Calculated properties

With r²SCAN-D4//ωB97X-D3(BJ), we obtain for the gas-phase dissociation HfCpCl3 → HfCl3 + Cp (remark: not checked against measurements) an energy required to break the bond at T = 0 K of 4.31 eV. Calculations on the gas-phase dissociation CoH(chd) → CoH + chd (chd: 1,3-cyclohexadiene) with B2GP-PLYP-D3(BJ)//ωB97X-D3(BJ) (remark: not checked against measurements; spin-contaminated; an electronic state is unsure) yield an energy required to break the bond at T = 0 K of 1.83 eV. Calculations on the gas-phase dissociation TiCpH → TiCp + H with ωB97M-V//ωB97X-D3(BJ) (remark: not checked against measurements; a ground state's spin is unsure) yield an energy required to break the bond at T = 0 K of 3.26 eV. Calculations on the gas-phase dissociation SiCl(NCO) → SiCl + NCO with ωB97M-V//ωB97X-D3(BJ) (remark: not checked against measurements) yield an energy required to break the bond at T = 0 K of 4.77 eV. With B2GP-PLYP-D3(BJ)//ωB97X-D3(BJ), we obtain for vapor-phase Ni(O2CH)2 splitting into neutral Ni(O2CH) and O2CH fragments (remark: not checked against measurements; a ground state's spin is unsure) an energy required to break the bond at T = 0 K of 3.91 eV. With CCSD(T)//ωB97X-D3(BJ), we obtain for cleavage of the MoO(OH)–Cl bond in gas-phase MoOCl(OH) (remark: not checked against measurements; some of this molecule's thresholds have a large triples correction) an energy required to break the bond at T = 0 K of 4.27 eV. With B2GP-PLYP-D3(BJ)//ωB97X-D3(BJ), we obtain for cleavage of the YI–I bond in gas-phase YI2 (remark: not checked against measurements) an energy required to break the bond at T = 0 K of 3.71 eV. Calculations on cleavage of the GaCl2(PH3)–Cl bond in gas-phase GaCl3(PH3) with CCSD(T)//ωB97X-D3(BJ) (remark: not checked against measurements) yield an energy required to break the bond at T = 0 K of 4.39 eV. Calculations on the gas-phase dissociation SnCl2(OMe) → SnCl(OMe) + Cl with CCSD(T)//ωB97X-D3(BJ) (remark: not checked against measurements) yield an energy required to break the bond at T = 0 K of 1.71 eV. Calculations on the gas-phase dissociation ZnCl(dmp) → Zn(dmp) + Cl (dmp: 3-dimethylaminopropyl) with B2GP-PLYP-D3(BJ)//ωB97X-D3(BJ) (remark: not checked against measurements) yield an energy required to break the bond at T = 0 K of 4.88 eV. With r²SCAN-D4//ωB97X-D3(BJ), we obtain for the gas-phase dissociation GeMeBr3 → GeBr3 + CH3 (remark: not checked against measurements) an energy required to break the bond at T = 0 K of 2.87 eV. Calculations on the gas-phase dissociation ReMe4 → ReMe3 + CH3 with r²SCAN-D4//ωB97X-D3(BJ) (remark: not checked against measurements) yield an energy required to break the bond at T = 0 K of 2.57 eV. Calculations on the gas-phase dissociation Ta(NtBu)(NH2)3 → Ta(NtBu)(NH2)2 + NH2 with B2GP-PLYP-D3(BJ)//ωB97X-D3(BJ) (remark: not checked against measurements) yield an energy required to break the bond at T = 0 K of 4.47 eV. Calculations on the gas-phase dissociation Hf(NH2)(NMe2)2 → Hf(NMe2)2 + NH2 with r²SCAN-D4//ωB97X-D3(BJ) (remark: not checked against measurements) yield an energy required to break the bond at T = 0 K of 4.52 eV. Calculations on cleavage of the AsHF–F bond in gas-phase AsHF2 with PBE0-D3(BJ)//ωB97X-D3(BJ) (remark: not checked against measurements) yield an energy required to break the bond at T = 0 K of 4.49 eV. Calculations on the gas-phase dissociation Ir(acac)(C2H4) → Ir(acac) + C2H4 (acac: acetylacetonato) with PBE0-D3(BJ)//ωB97X-D3(BJ) (remark: not checked against measurements) yield an energy required to break the bond at T = 0 K of 2.59 eV. Calculations on the gas-phase dissociation SnF(OH)3 → Sn(OH)3 + F with CCSD(T)//ωB97X-D3(BJ) (remark: not checked against measurements) yield an energy required to break the bond at T = 0 K of 4.93 eV. Calculations on the gas-phase dissociation CF2Br → CF2 + Br with CCSD(T)//ωB97X-D3(BJ) (remark: not checked against measurements) yield an energy required to break the bond at T = 0 K of 1.31 eV. Calculations on the gas-phase dissociation SiI(OMe)2 → Si(OMe)2 + I with B2GP-PLYP-D3(BJ)//ωB97X-D3(BJ) (remark: not checked against measurements) yield an energy required to break the bond at T = 0 K of 1.35 eV. Calculations on the gas-phase dissociation SnCl3(OiPr) → SnCl2(OiPr) + Cl with ωB97M-V//ωB97X-D3(BJ) (remark: not checked against measurements) yield an energy required to break the bond at T = 0 K of 3.61 eV. With CCSD(T)//ωB97X-D3(BJ), we obtain for vapor-phase BH2(AsH3) splitting into neutral BH2 and AsH3 fragments (remark: not checked against measurements; the neutral has a lower form) an energy required to break the bond at T = 0 K of 1.04 eV. Calculations on the gas-phase dissociation BH2(iPr) → BH2 + iPr with PBE0-D3(BJ)//ωB97X-D3(BJ) (remark: not checked against measurements) yield an energy required to break the bond at T = 0 K of 4.03 eV. With ωB97M-V//ωB97X-D3(BJ), we obtain for the gas-phase dissociation In(C5Me5) → In + C5Me5 (remark: not checked against measurements) an energy required to break the bond at T = 0 K of 2.83 eV. Calculations on the gas-phase dissociation MoCp2(OMe)2 → MoCp2(OMe) + OCH3 with PBE0-D3(BJ)//ωB97X-D3(BJ) (remark: not checked against measurements) yield an energy required to break the bond at T = 0 K of 2.20 eV. Calculations on cleavage of the WI4–I bond in gas-phase WI5 with r²SCAN-D4//ωB97X-D3(BJ) (remark: not checked against measurements) yield an energy required to break the bond at T = 0 K of 1.17 eV. With r²SCAN-D4//ωB97X-D3(BJ), we obtain for the gas-phase dissociation RhCp(N2) → RhCp + N2 (remark: not checked against measurements; a ground state's spin is unsure) an energy required to break the bond at T = 0 K of 1.21 eV. With r²SCAN-D4//ωB97X-D3(BJ), we obtain for vapor-phase NbF5(NH3) splitting into neutral NbF5 and NH3 fragments (remark: not checked against measurements) an energy required to break the bond at T = 0 K of 1.16 eV. With B2GP-PLYP-D3(BJ)//ωB97X-D3(BJ), we obtain for the gas-phase dissociation W(tBu)F5 → WF5 + tBu (remark: not checked against measurements) an energy required to break the bond at T = 0 K of 1.88 eV. Calculations on vapor-phase SiF(NH2)3 splitting into neutral SiF(NH2)2 and NH2 fragments with r²SCAN-D4//ωB97X-D3(BJ) (remark: not checked against measurements) yield an energy required to break the bond at T = 0 K of 4.59 eV. With CCSD(T)//ωB97X-D3(BJ), we obtain for cleavage of the ClF–F bond in gas-phase ClF2 (remark: not checked against measurements) an energy required to break the bond at T = 0 K of 0.60 eV. With r²SCAN-D4//ωB97X-D3(BJ), we obtain for the gas-phase dissociation HfCl4(thf) → HfCl4 + THF (thf: tetrahydrofuran) (remark: not checked against measurements) an energy required to break the bond at T = 0 K of 0.92 eV. Calculations on the gas-phase dissociation InMe2Et → InMe2 + C2H5 with B2GP-PLYP-D3(BJ)//ωB97X-D3(BJ) (remark: not checked against measurements) yield an energy required to break the bond at T = 0 K of 2.42 eV.